First-principles data

HCl-adsorbed rutile GeO2(110) (surface density 1.9 HCl nm⁻², no preadsorbed species), A = 1.07 nm² per surface cell by r2SCAN+rVV10 (remark: sensitive to the slab's thickness) -> mean Bader charge per added chlorine atom bonded to 1 Ge -0.58 e, mean length of the Cl-Ge bonds formed by added Cl with Ge coordination number 1 2.238 Å